Simulation summary

monoclinic ordered Al$_{2}$In$_{0.5}$Ga$_{0.5}$NAs$_{2}$ (space group Cm, No. 8); PET-OMAD-S (machine-learned potential) (remark: doubtful: the cell and its end members may not have kept one structure); alloy formation enthalpy from the Cm parent compounds In$_{5}$GaN$_{2}$As$_{4}$ and Al$_{5}$GaN$_{2}$As$_{4}$ 21.66 meV per atom